ScRhNiGa in F-43m was studied in PBEsol (remark: without LO-TO splitting), where its highest-frequency Γ mode without LO–TO splitting equals 267 cm-1. Ru$_3$AuAl$_4$ in Pmmm was studied in PET-MAD-S 1.6 (machine-learned potential), where its lowest zone-center optical phonon frequency (negative if imaginary) equals 99.45 cm-1.